Calculated properties

Formula  System  Method  Remark  Result
α-cristobalite SiO2(101) with a single-silanol density of 4.9 × 10^14 cm⁻²  etch step (*O)3Si(OH) + HF(g) → (*O)2SiF(OH) + *OH (HF breaking the Si-O back bond, with a neighbouring group of the surface as the proton's relay), surface unit cell of 1.63 nm²  ωB97M-V//r2SCAN+rVV10 with a CCSD(T) cluster correction  not checked against measurements  reactant adsorption energy before reaction (negative means binding) -0.62 eV; energy of reaction, separated reactants to product 0.25 eV
Mg-substituted wurtzite ZnO (33.3% cation-site substitution)  (0001) layer under equibiaxial strain of 0%, one Zn32Mg16O48 special quasi-random cell, domain-wall-free polarity inversion through the h-BN-like layered structure  HSE06 on r2SCAN+rVV10 geometries  not checked against measurements  barrier height for polarization switching 237.1 meV per formula unit